DFT results

Q: What does HSE06 on r²SCAN geometries give for the 30° Shockley partial in SiC in F-43m (Burgers vector 1/6⟨112⟩, line along ⟨110⟩, glide plane (111), core structure: glide set, with its core atoms paired along the line, dipole array with cores 15 Å apart) (remark: not checked against measurements)?
A: The average line energy of the C- and Si-terminated dislocation cores, sum of core, elastic strain and fault terms is 0.946 eV/Å.

Task: estimate the HSE06 on r²SCAN geometries result for the 90° Shockley partial dislocation in InP (indium phosphide) in F-43m, No. 216 (Burgers vector 1/6⟨112⟩, line along ⟨110⟩, glide plane (111), core structure: glide set, with the double-period reconstruction, dipole array with cores 20 Å apart) (remark: not checked against measurements).
Answer: average line energy of the In- and P-terminated dislocation cores, sum of core, elastic strain and fault terms 0.494 eV/Å